Relaxed structures from a DFT study of Fe on Ti's site in TiO2 (P42/mnm)

They can include metastable forms, forms that only their symmetry keeps from distorting, and reference structures, such as a clean host or a free molecule. Many lattices were held, and may come from another functional. Learned potentials proposed many of the starting structures, and made any amorphous part.

A supercell with the defect (1 Fe, 96 O and 47 Ti atoms, charge -1, net moment 5 μB), relaxed in HSE06:
144
Lattice="0 9.1924 8.8595 9.1924 0 -8.8595 0 9.1924 -8.8595" pbc="T T T"
O 7.785 7.784 -14.763
Ti 9.188 9.182 -14.765
O 8.301 5.491 -13.291
O 5.492 8.3 -13.29
O 8.298 10.086 -13.277
Ti 9.184 4.581 -11.813
O 7.787 7.786 -11.809
Ti 4.579 9.173 -11.813
O 6 10.597 -11.809
O 7.789 12.384 -11.81
O 8.299 5.488 -10.334
Ti 6.895 6.901 -10.336
O 5.488 8.296 -10.335
O 3.703 10.083 -10.339
O 8.297 10.087 -10.331
Ti 6.886 11.475 -10.345
O 5.492 12.894 -10.337
O 8.301 14.68 -10.339
O 7.792 3.185 -8.86
O 6.003 6.002 -8.86
O 3.186 7.792 -8.86
O 7.787 7.788 -8.861
Ti 4.59 9.192 -8.858
Ti 9.191 9.19 -8.859
O 5.997 10.595 -8.86
O 7.789 12.387 -8.859
Ti 4.599 13.789 -8.86
Ti 9.177 13.765 -8.856
Ti 6.947 2.267 -7.39
O 5.486 3.706 -7.38
O 3.706 5.486 -7.38
O 8.299 5.489 -7.385
Ti 2.255 6.926 -7.384
Ti 6.887 6.899 -7.378
O 5.488 8.297 -7.385
O 3.703 10.082 -7.381
O 8.296 10.087 -7.389
Ti 2.275 11.486 -7.392
Ti 6.895 11.48 -7.377
O 5.49 12.893 -7.383
O 8.301 14.68 -7.38
Ti 6.896 16.092 -7.393
O 8.278 0.914 -7.327
O 0.915 8.278 -7.327
O 5.99 1.408 -5.896
O 3.191 3.191 -5.906
O 7.784 3.202 -5.897
Ti 4.6 4.595 -5.945
Ti 9.189 4.599 -5.904
O 1.409 5.989 -5.897
O 6.001 6.001 -5.907
O 3.203 7.783 -5.897
O 7.786 7.786 -5.911
Ti 4.574 9.181 -5.906
O 1.407 10.601 -5.903
O 6 10.596 -5.91
O 3.194 12.386 -5.9
O 7.788 12.385 -5.91
Ti 4.591 13.78 -5.901
O 5.998 15.19 -5.901
Ti 2.314 2.311 -4.418
Ti 6.882 2.315 -4.426
O 5.493 3.7 -4.427
O 3.701 5.492 -4.426
O 8.301 5.491 -4.429
Ti 2.313 6.872 -4.42
Ti 6.894 6.894 -4.42
O 0.895 8.297 -4.418
O 5.492 8.301 -4.428
O 3.701 10.083 -4.431
O 8.299 10.087 -4.442
Ti 2.299 11.495 -4.434
Ti 6.871 11.507 -4.436
O 0.892 12.893 -4.431
O 5.492 12.892 -4.434
O 3.701 14.683 -4.433
Ti 2.31 16.073 -4.43
Ti 6.884 16.076 -4.435
O 3.194 3.194 -2.961
Ti 4.607 4.606 -2.959
O 5.998 5.997 -2.961
O 7.784 7.784 -2.957
Ti 0 9.191 -2.967
Ti 4.609 9.197 -2.955
O 5.989 10.601 -2.963
O 3.192 12.382 -2.954
O 7.783 12.395 -2.963
Ti 0.005 13.789 -2.951
O 1.408 15.182 -2.964
O 6.002 15.192 -2.955
O 3.203 16.976 -2.964
O 1.405 5.999 -2.95
O 3.193 7.788 -2.95
O 1.406 10.597 -2.95
Ti 4.589 13.794 -2.915
Ti 2.294 2.297 -1.459
O 0.892 3.703 -1.479
O 3.703 5.491 -1.477
Ti 2.298 6.899 -1.48
Ti 6.914 6.906 -1.463
O 0.896 8.296 -1.472
O 5.49 8.301 -1.479
O 3.704 10.086 -1.474
O 8.278 10.107 -1.533
Ti 2.301 11.487 -1.476
Ti 6.928 11.461 -1.472
O 0.895 12.895 -1.475
O 5.487 12.897 -1.48
O 3.706 14.677 -1.481
Ti 2.244 16.121 -1.466
O 0.913 17.47 -1.532
Fe -0.001 0.001 -0.001
O 1.427 1.427 -0.001
O 3.197 3.197 -0.001
Ti 0.011 4.623 -0.001
O 1.404 5.996 -0.001
O 5.995 5.994 0
O 3.196 7.788 0
O 7.766 7.764 0
Ti 4.598 9.195 -0.002
O 1.405 10.596 0
O 6.007 10.592 0
O 3.19 12.381 -0.001
Ti 4.595 13.787 0.001
O 1.4 15.199 0
O 0.892 3.703 1.479
O 3.702 5.49 1.476
Ti 2.31 6.907 1.488
O 0.896 8.296 1.471
O 5.491 8.301 1.479
O 3.705 10.087 1.475
Ti 2.294 11.482 1.482
O 0.894 12.896 1.474
O 1.404 5.999 2.949
O 3.193 7.787 2.948
O 1.406 10.597 2.947
Ti 0.006 9.191 2.968
Ti 4.616 9.212 2.955
Ti 0.002 13.795 2.955
O 0.896 8.297 4.416
O 3.702 10.084 4.43
O 0.892 12.893 4.431
Ti 0.004 9.212 5.907
O 1.408 10.6 5.902
